{"formula": "low quartz (silica)", "case": "N_O-B_Si pair, charge -1, spin 1/2, about C1 symmetry, nucleus: O with 2 Si at 1.60 to 1.63 Å, 2.73 Å from the atom with the most spin, the higher in isotropic coupling's size of 2 such", "xc": "DFT-HSE06", "principal ¹⁷O hyperfine value (smallest in size) [MHz]": -0.16, "principal ¹⁷O hyperfine value (middle in size) [MHz]": -0.31, "principal ¹⁷O hyperfine value (largest in size) [MHz]": -15.5, "core-polarization part of the isotropic ¹⁷O hyperfine coupling [MHz]": 3.88}